[r²SCAN+rVV10] (2×1)-O/W(110) with 1/2 ML of O at 3-fold sites, aniline adsorbed, surface cell area 1.13 nm²: shortest distance from the molecule's N to the surface's W = 2.38 Å, maximum relative elongation of the molecule's N–C bonds on adsorption = 4 %, q_Bader of the adsorbed molecule = 0.15 e